{"formula": "wolframite-type GaTaO4", "sg": "P2/c", "case": "Al substituting for Ta, 1 in 4", "xc": "r2SCAN meta-GGA", "net magnetic moment of the simulation cell (spin only) [μB]": 2, "largest local magnetic moment (spin contribution) [μB]": 0.703}
{"formula": "Cs2SrMgBi2", "sg": "P-4m2", "case": "neutral Cs-on-Sr antisite, 24-atom cell", "xc": "r²SCAN+D4", "net magnetic moment of the simulation cell (spin only) [μB]": 1, "largest local magnetic moment (spin contribution) [μB]": 0.150}
{"formula": "Hf2ZrVSe8", "sg": "P2/m", "case": "point defect Ti_Hf (site 1 of 2), 1/4 substitution", "xc": "HSE06+D3(BJ)", "net magnetic moment of the simulation cell (spin only) [μB]": 2.437, "largest local magnetic moment (spin contribution) [μB]": 1.622}
{"formula": "Bi3AsS6", "sg": "Cmc21", "case": "point defect Sb_S (next to 1 As and 3 Bi), 1/24 substitution", "xc": "BEEF-vdW", "net magnetic moment of the simulation cell (spin only) [μB]": 0.999, "largest local magnetic moment (spin contribution) [μB]": 0.251}
{"formula": "RbFeGaF6", "sg": "P312", "case": "neutral O interstitial, 27-atom cell", "xc": "r2SCAN meta-GGA", "net magnetic moment of the simulation cell (spin only) [μB]": 14, "largest local magnetic moment (spin contribution) [μB]": 3.910}
{"formula": "W5Mo7", "sg": "C2/m", "case": "point defect Mn_W (next to 6 Mo and 2 W), 1/15 substitution", "xc": "HSE06 hybrid DFT", "remark": "doubtful", "net magnetic moment of the simulation cell (spin only) [μB]": 3.361}
{"formula": "ordered Mg0.5Hg0.5Se", "sg": "P1", "case": "point defect Au_Hg (site 2 of 2), with 25% gold", "xc": "optB88-vdW", "net magnetic moment of the simulation cell (spin only) [μB]": 1, "largest local magnetic moment (spin contribution) [μB]": 0.252}
{"formula": "FeAlF6", "sg": "P-31c", "case": "neutral point defect Fe_Al, 48 atoms per supercell", "xc": "DFT (PBEsol)", "remark": "doubtful: two programs disagree under PBEsol", "net magnetic moment of the simulation cell (spin only) [μB]": 35}
{"formula": "ferroelectric LiNbO3", "sg": "R3c", "case": "Te substituting for Li, 1 in 8", "xc": "DFT (PBEsol)", "remark": "doubtful: the moment doesn't fit the electron count, so bands are partly filled on this k-mesh", "net magnetic moment of the simulation cell (spin only) [μB]": 1.741, "largest local magnetic moment (spin contribution) [μB]": 0.207}
{"formula": "LaAgCdP2", "sg": "P3m1", "case": "point defect Co_Ag, 1/9 substitution", "xc": "WC", "net magnetic moment of the simulation cell (spin only) [μB]": 2, "largest local magnetic moment (spin contribution) [μB]": 1.728}
{"formula": "1T-PtS2", "case": "vanadium dopant on a Pt site, with 25% vanadium", "xc": "DFT-LDA", "remark": "doubtful: the moment doesn't fit the electron count, so bands are partly filled on this k-mesh", "net magnetic moment of the simulation cell (spin only) [μB]": 1.189, "largest local magnetic moment (spin contribution) [μB]": 1.195}
{"formula": "Ba3NiO4", "sg": "R-3c", "case": "N substituting for O (next to 6 Ba), 1 in 16", "xc": "r²SCAN+rVV10", "net magnetic moment of the simulation cell (spin only) [μB]": 9, "largest local magnetic moment (spin contribution) [μB]": 1.412}
{"formula": "Ti4VN4", "sg": "I4/m", "case": "point defect Mn_V, 1/4 substitution", "xc": "HISS", "net magnetic moment of the simulation cell (spin only) [μB]": 6.326, "largest local magnetic moment (spin contribution) [μB]": 2.680}
{"formula": "RbNiC2N2Cl", "sg": "I4/mmm", "case": "neutral point defect Cl_N, 28 atoms per supercell", "xc": "r2SCAN meta-GGA", "net magnetic moment of the simulation cell (spin only) [μB]": 4, "largest local magnetic moment (spin contribution) [μB]": 1.637}
{"formula": "8H-SiC", "sg": "P63mc", "case": "In substituting for Si (site 3 of 4), 12.5% In", "xc": "r2SCAN meta-GGA", "remark": "doubtful", "net magnetic moment of the simulation cell (spin only) [μB]": 0.235, "largest local magnetic moment (spin contribution) [μB]": 0.155}
{"formula": "layered perovskite Sr2TiO4", "case": "point defect Ru_Ti, 1/5 substitution", "xc": "PBEsol+U", "net magnetic moment of the simulation cell (spin only) [μB]": 2, "largest local magnetic moment (spin contribution) [μB]": 1.298}